Task: estimate the PET-MAD-S 1.6 (machine-learned potential) result for a (1 1 0)-oriented surface of L10 MgIn (9.1 Å thick film).
Answer: specific surface energy 0.62 J m-2

Q: What does PBE give for a (0 1 0)-oriented surface of Ga₃As₂Sb in Imm2, No. 44 (18.5 Å thick film) (remark: doubtful: it includes the strain energy of another functional's geometry)?
A: The specific surface energy is 0.56 J m-2.

Task: estimate the LDA (VWN) result for a (1 1 1)-oriented surface of body-centered cubic tungsten (12.9 Å thick film) (remark: doubtful: it includes the strain energy of another functional's geometry).
Answer: specific surface energy 4.00 J m-2
Experimentally, W (Im-3m) has a mean surface energy of 2.8 J/m² (crystal-vapor).

Q: What does PBE give for a (11-20)-oriented surface of InAlO₃ in R3c, No. 161 (10.4 Å thick film)?
A: The specific surface energy is 1.19 J m-2.

Q: What does PBEsol give for a (0 1 0)-oriented surface of TiIrSi₂ in P2₁/m, No. 11 (8.0 Å thick film)?
A: The specific surface energy is 1.55 J m-2.

Q: What does PET-OMAD-S (machine-learned potential) give for a (1 0 0)-oriented surface of GaAl₂ in C2/m, No. 12 (7.0 Å thick film)?
A: The specific surface energy is 0.71 J m-2.

Q: What does PBE give for a (1 0 0)-oriented surface of ordered SnS₀.₅Se₀.₅ in Pmn2₁, No. 31 (8.2 Å thick film)?
A: The specific surface energy is 0.30 J m-2.

Q: What does SCAN give for the (100) surface of LiBeAs in P4/nmm (9.4 Å film) (remark: doubtful: it includes the strain energy of another functional's geometry)?
A: The specific surface energy is 0.68 J m-2.